DFT results

We ran SCAN+rVV10 on CsSbF4 in No. 5 (remark: doubtful: it includes the strain energy of another functional's geometry) and found that its energy of formation is -2.74 eV per atom.